When interstitial O next to interstitial O in alpha-quartz SiO2 [P3221] (charge +1, C1 but nearly C2 symmetry) is calculated with RPBE at r²SCAN's lattice, the bond length O-O (at the defect) is 1.182 Å. We ran HSE06 at r²SCAN's lattice on Zr on In's site next to interstitial O in bixbyite In2O3 [Ia-3] (charge +1, C1 symmetry) and found that its bond length O-O (at the defect) is 1.440 Å. We ran r²SCAN on interstitial O in InGaZnO4 [P2/m] (Ga and Zn ordered in rows, charge 0, C1 but nearly Cs symmetry) and found that its bond length O-O (at the defect) is 1.447 Å and its net spin moment is 0 μB.